First-principles data

## HfZr2SiO8 [No. 82], at 15 GPa
DFT-PBE results
a-axis lattice constant: 4.895 angstrom
unit-cell parameter c: 10.24 angstrom
mass per unit volume: 6.998 g/cm3
average nearest-neighbour interatomic distance: 1.868 angstrom
shortest Si–X distance (X in the first shell): 1.661 angstrom
longest center-to-vertex distance in the Si coordination polyhedron: 1.661 angstrom

## CuAlTe2 [No. 156], -2% biaxial strain in the (0001) plane
AM05 results
lowest q = 0 optical phonon frequency ν_opt (minus sign if imaginary): 36.45 cm-1

## Li4MnFe3O8 [No. 2]
PBE+U results
E_f: -2.00 eV atom⁻¹

## Ga4Sb3Bi [No. 6]
PET-OMat-S+D3(BJ) (machine-learned potential) results
atomic volume: 29.6 Å³/atom

## Pb2GeSi5 [No. 35]
DFT-PBE results
remark: doubtful
density of states N(E) averaged over approximately EF ± 0.2 eV: 0.069 states/eV per atom

## Ge4SSe3 [No. 6]
DFT (LDA) results
hole effective mass mh* harmonically averaged over directions: 1.475 m₀

## Zr2TaNbN4 [P-6m2], +0.75% biaxial strain in the (11-20) plane
DFT-PBE results
atomic volume: 11.5 Å³/atom

## CdHgS2 [P3m1], +1% uniaxial strain along [0001]
Stillinger-Weber (force field) results
lowest q = 0 optical phonon frequency ν_opt (minus sign if imaginary): 74.21 cm-1

## BaSrCa2Ti4O12 [No. 139]
rigid-ion Morse (force field) results
atomic volume: 11.9 Å³/atom

## TaNb3C2N2 [Pmm2]
DFT-PBEsol results
atomic volume: 10.9 Å³/atom

## CoPt4Pd3Si8 [No. 6], +3.6% uniaxial strain along [100], other dimensions held
DFT (LDA) results
density of states N(E) averaged over approximately EF ± 0.4 eV: 0.271 states/eV per atom

## SrCu2Sb2 [No. 129], +1% biaxial strain in the (001) plane, other dimensions held
rev-vdW-DF2 results
density of states N(E) averaged over approximately EF ± 0.2 eV: 0.330 states/eV per atom
ΔE vs. the undeformed cell: 1.987 meV atom⁻¹
average in-plane stress (σxx + σyy)/2 (tensile > 0): 1.261 GPa